Calculated properties

DFT-HSE06 gives a near-interface Si DB (three Si back bonds) with extra F in SiO2/Si(001) (0.8 Å into the Si from interface 2) (remark: one site in one model; the site was built around H, so may be tight; a lower structure may be missing; not checked against measurements) a passivation energy relative to F2 molecules (negative if exothermic) with the Fermi level at Si midgap of -4.77 eV and an E(products) − E(reactants) for passivation by HF yielding 1/2 H2, with ε_F at silicon midgap of -1.86 eV. LAK on r2SCAN geometries gives an O atom (neighbours Zn at 2.03 Å (which has 4 O), In at 2.16 Å (5 O), In at 2.21 Å (5 O), In at 2.47 Å (6 O); 2.4 Å from the defect) at interstitial H (charge -1; as H on metal; nearest metals In at 1.8 Å, In at 1.9 Å, Zn at 2.9 Å, In at 3.0 Å and Zn at 3.4 Å) in amorphous In-Zn oxide (In:Zn = 2:1) (remark: such values missed their lab check; a learned potential made the glass; usually not the lowest form at this charge; the sign means little, as η is near 1) an oxygen-17 quadrupolar coupling C_Q of 2.64 MHz and a η (EFG) of 0.85. PBEsol + non-self-consistent spin-orbit coupling on rescaled r2SCAN geometries predicts that a free-standing 0.46 nm diameter [100] nanowire of RhSi (P213) (6 atoms per repeat, as Rh3Si3, 300 K, current along the wire) (remark: not checked against measurements; partly reconstructed from the ideal cut) has a Sharvin conductance of 3.00 G₀, a ballistic conductance per unit cross-sectional area of 1.42 ×10¹⁵ S/m², a ratio of ballistic conductance per cross-sectional area to that of the bulk of 14.9 and a σ/σ_bulk (same constant τ) of 29.0. r2SCAN-D4//PBE0-D3(BJ) gives the gas-phase reaction ScEt3 + NH3 → ScEt2(NH2) + C2H6 (remark: not checked against measurements) an enthalpy of reaction at 298 K of -124.1 kJ/mol. HISS predicts that oxygen interstitial in low-density a-InGaZnO4 with a density of 5.24 g cm⁻³ (at a site where it rests at charge 0 as a peroxide ion, with O bonded to In at 2.18 Å, In at 2.21 Å, and O bonded to Ga at 1.96 Å, In at 2.22 Å) (remark: a learned potential made the glass; not checked against measurements, and a related check on crystals missed; a single hole may be bound too weakly; one site in one model; a lower form of another sort isn't counted) has an effective correlation energy U of -1.46 eV. B2GP-PLYP-D3(BJ)//ωB97X-D3(BJ) predicts that gaseous Te(tBu) (name: (tert-butyl)tellurium) (remark: not checked against measurements) has a vertical ionization energy of 7.95 eV, an IP_ad of 7.90 eV, a vertical electron affinity (VEA) of 1.68 eV, an adiabatic electron affinity EA_ad of 1.74 eV and a vertical detachment energy of the anion of 1.76 eV. DFT-PBEsol predicts that the band of the umbrella of CH3 bonded to Si (3 modes per cell) at the reacting site after the step SiMe3Cl → SiMe3* + Cl* on clean Si(100)-p(2×2) with buckled dimers (1.2 nm² cell) (remark: the product may have lower forms) has a harmonic band position averaged over modes with intensities as weights of 1195 cm^-1. RPBE//rev-vdW-DF2 predicts that Al/Rh-terminated RhAl(110) with adsorbed CH3CH2CH2CH3 (remark: the same calculation in rev-vdW-DF2 missed its lab check) has a chemisorption or physisorption energy (negative if bound) of 0.29 eV and a formation energy ΔE_f with respect to gaseous CH4 and H2 of 2.67 eV. LAK gives body-centered cubic vanadium metal (r2SCAN structure) a Sharvin conductance per unit area through the (001) plane of 2.11 ×10¹⁵ S/m², a Sharvin conductance per unit area through the (110) plane of 2.02 ×10¹⁵ S/m² and a Sharvin conductance per unit area through the (111) plane of 2.03 ×10¹⁵ S/m². a collision-limit estimate on ωB97M-V//PBE0-D3(BJ) predicts that the gas-phase reaction TaF5(PMe3) → TaF5 + PMe3 (remark: not checked against measurements) has an upper bound on log10(k∞/s⁻¹) at 200 °C of 4.1, an upper bound on log10(k∞/s⁻¹) at 300 °C of 6.4 and an upper bound on log10(k∞/s⁻¹) at 400 °C of 8.0. transition-state theory on rev-vdW-DF2//r2SCAN+rVV10 predicts that the reaction Hf(NMe2)4 → Hf(NMe2)3* + NMe2* (Hf(NMe2)4 = tetrakis(dimethylamido)hafnium) at a full inhibitor layer of trimethoxy(propyl)silane (bound by Si(nPr)(OMe)3 → SiC6H15O3* + ½ H2; 1.9 per nm²) on bare ruthenium(0001) (1.57 nm² cell, gas at 10 Pa) (remark: not checked against measurements; from a constrained structure, not a true saddle; the final products' energy is unknown; with estimated vibrations) has a log₁₀ of the net reaction rate per surface site (s⁻¹) at 150 °C, side reactions ignored of -32.2, a log₁₀ of the net reaction rate per surface site (s⁻¹) at 250 °C, side reactions ignored of -27.4 and a log₁₀ of the net reaction rate per surface site (s⁻¹) at 350 °C, side reactions ignored of -24.0. r2SCAN+rVV10 predicts that rutile-type TiO2 with 1 Sn substituted for Ti per 8 formula units ((001) film at +2% biaxial strain, space group P1) (remark: not checked against measurements) has a fraction of O character at the top of the valence band of 0.97, a Ti weight at the conduction band minimum (CBM) of 0.92 and an O weight at the conduction band minimum (CBM) of 0.06. HSE06-D3//r2SCAN+rVV10 predicts that SiH3(NEt2) adsorbed on amorphous Al2O3 with 7.2 OH per nm² (coverage 0.90 per nm², intact) (remark: not checked against measurements; one small patch, and a learned potential made the glass; the surface is metastable, as it has a lower form) has an E_slab+ads − E_slab − E_ads,free of -1.23 eV. DFT-r2SCAN predicts that Lu- and Ta-codoped o-Hf0.5Zr0.5O2 (Pca2₁), Lu at 3.12% and Ta at 3.12% of the cation sublattice (stress-free, one quasi-random Hf15Zr15LuTaO64 cell) (remark: not checked against measurements) has a mean high-frequency relative permittivity of 4.88. ωB97M-V//ωB97X-D3(BJ) predicts that gaseous Te(OH)2 (name: dihydroxotellurium) (remark: not checked against measurements) has a vertical ionization energy of 8.64 eV, an IP_ad of 8.36 eV, an adiabatic electron affinity EA_ad of 0.99 eV and a vertical detachment energy of the anion of 2.67 eV. DFT-HSE06 gives substitutional Au on the Zr site in ordered Hf0.5Zr0.5O2 (Cmmm) (with the pure elements as reservoirs) (remark: a hybrid suits this metal reservoir poorly; not checked against measurements) a formation energy for E_F in the middle of the band gap of 11.78 eV, a most stable charge state with the Fermi level at midgap of -1 e, an E_f(q = +1, E_F = E_VBM) of 10.91 eV, an E_f(q = -1, E_F = E_VBM) of 14.44 eV, an E_f(q = -2, E_F = E_VBM) of 17.25 eV and an E_f(q = -3, E_F = E_VBM) of 20.73 eV.